According to MACE-MPA-0 (machine-learned potential), Hg₂Zn₃MgS₆ in P1, #1 has an atomic volume of 23 Å3/atom. According to PBEsol, Al₄Co₂AgRu in I4/mmm, #139 (remark: without LO-TO splitting) has a top zone-centre optical mode of 377 1/cm.